Within HSE06 on r2SCAN geometries, an O atom (bonded to 4 Zn; 3.48 Å from the defect) at an O vacancy holding one H (charge +1; as H on metal; the missing O was bonded to 4 Zn; nearest metals Zn at 1.9 Å, Zn at 2.0 Å, Zn at 2.1 Å, Zn at 3.1 Å and Zn at 3.1 Å) in amorphous In-Zn-O with In:Zn = 1:5 (remark: such values missed their lab check; a learned potential made the glass) is found to have an electric quadrupole coupling constant C_Q of the O-17 nucleus of 1.58 MHz.